crystal  space group  case  method  remark  result  lab value
rhombohedral Li16Nb2ON8  R-3  -  r2SCAN meta-GGA  -  optical dielectric constant 4.44; ε_ionic 5.38; optical refractive index 2.11; birefringence δ 0.017; optical reflectivity at photon energies below Eg 0.127; electronic polarisability 32.9 Å³ per formula unit  -
orthorhombic SmTiO3  Pnma  -  r²SCAN+U  -  heat of formation -3.57 eV/atom  -
inverse perovskite Sr3SbN  -  300 K  r²SCAN+rVV10  -  cubic-to-harmonic force ratio in percent at classical thermal displacements 15; percentage share of four-phonon interactions in the scattering of heat-conducting phonons 15; coherences' conductivity κC as a percentage of total lattice thermal conductivity 7  -
Zr6O  P-31m  -  r2SCAN meta-GGA  -  average on-site force constant of Zr 134 N/m; average on-site force constant of O 144 N/m  -
monoclinic InB5O8(OH)2  C2  -  r2SCAN meta-GGA  without LO-TO splitting  maximum zone-center phonon frequency (no LO-TO splitting) 2085 cm^-1  -
SrCaZnAsP  Cmc21  at 600 K  r2SCAN meta-GGA  -  phonon frequency below which 50% of the heat is carried 50 cm^-1; phonon frequency below which 90% of the heat is carried 153 cm^-1  -
K2TcF6  P-3m1  -  r2SCAN meta-GGA  -  constant-volume specific heat (Cv, 298 K) 0.666 J g⁻¹ K⁻¹  -
rhombohedral SrNi2TeO6  R3  -  r²SCAN+U  -  one-dimensional r.m.s. amplitude of vibration of strontium atoms at 0 K 0.040 Å; one-dimensional r.m.s. amplitude of vibration of nickel atoms at 0 K 0.040 Å; one-dimensional r.m.s. amplitude of vibration of tellurium atoms at 0 K 0.028 Å; one-dimensional r.m.s. amplitude of vibration of oxygen atoms at 0 K 0.055 Å  -
tetragonal Cu2GaAlTe4  I-4  -  HSE06 + SOC  -  intrinsic carrier concentration at 900 K 9.3e+15 cm^-3  -
hexagonal-diamond germanium  P6_3/mmc  300 K  r2SCAN meta-GGA  -  median phonon mean free path for heat conduction 210 nm; median group velocity of heat-carrying phonons 2.8 km/s; median τph (heat carriers) 82 ps  -
orthorhombic NaH2PO4·2H2O  P2_12_12_1  -  r2SCAN meta-GGA  -  optical dielectric constant 2.16; ε_ionic 2.92; optical refractive index 1.47; birefringence δ 0.045; optical reflectivity at photon energies below Eg 0.036; electronic polarisability 8.83 Å³ per formula unit  refractive index 1.4629 (at 589 nm)
rhombohedral K5CuSb2  R-3m  -  r²SCAN+rVV10 and r²SCAN  -  position of the strongest infrared absorption band 96 cm^-1; band strength A of the most intense IR absorption 181 km/mol; combined IR intensity of all vibrational modes 742 km/mol; maximum polar-mode LO frequency ωLO 255 cm^-1  -
Cu2Al2Te3Se  C2  at 600 K  r²SCAN+rVV10  -  50% quantile of the κL-weighted phonon frequency distribution for a 100 nm grain size 43 cm^-1; 90% quantile of the κL-weighted phonon frequency distribution for a 100 nm grain size 96 cm^-1  -
tetragonal MnRh4In3  P4/mmm  -  GGA-PBEsol  -  electrical resistivity along the a axis at 300 K 6.6 μΩ·cm; ρc(300 K) 7.3 μΩ·cm  -
orthorhombic Y2O2Te (yttrium oxytelluride)  Fddd  600 K  r2SCAN meta-GGA  -  phonon frequency below which 50% of the heat is carried 62 cm^-1; phonon frequency below which 90% of the heat is carried 189 cm^-1  -
tetragonal UCoGa5  P4/mmm  -  r2SCAN meta-GGA  -  root mean square atomic displacement (U, ∥ c, 298 K) 0.061 Å; rms thermal displacement of U atoms normal to the c axis at 298 K 0.059 Å; root mean square atomic displacement (Co, ∥ c, 298 K) 0.075 Å; rms thermal displacement of Co atoms normal to the c axis at 298 K 0.066 Å; root mean square atomic displacement (Ga, ∥ c, 298 K) 0.083 Å; rms thermal displacement of Ga atoms normal to the c axis at 298 K 0.087 Å  -